| formula | system | functional | remark | result |
|---|---|---|---|---|
| initially bare bixbyite In2O3(111), after adsorbing 0.6 HBr per nm² | 1.78 nm² cell | r2SCAN+rVV10 | from a provisional projection | pre-modification mean ICOHP of the back bonds to In that survive, at surface O that becomes bonded to 1 added H -4.13 eV; average O-In back-bond ICOHP after surface modification (unbroken bonds, surface O with 1 added H) -2.62 eV |
| initially bare InP(110), after adsorbing 2.0 HCl per nm² | 1.47 nm² cell | r2SCAN+rVV10 | from a provisional projection | pre-modification mean ICOHP of the back bonds to In that survive, at surface P that becomes bonded to 1 added H -4.80 eV; average P-In back-bond ICOHP after surface modification (unbroken bonds, surface P with 1 added H) -4.36 eV |